| Formula | Case | Functional | ⟨d⟩ of the stretching bonds [Å] |
|---|---|---|---|
| SiO2(101) (α-cristobalite, 4.9 single silanols/nm²) | band of the symmetric Si-C stretch of CH3 bonded to Si (mixed with the symmetric Si-O stretch of O bonded to two Si; one mode per cell) at the reacting site before the step O-SiMe3* + SiH2Cl2 → O-SiH2Cl* + SiMe3Cl (earlier: SiMe3(NMe2) binds at O-H and loses NMe2 as HNMe2), in-plane cell area of 1.6 nm² | rev-vdW-DF2 | 1.871 |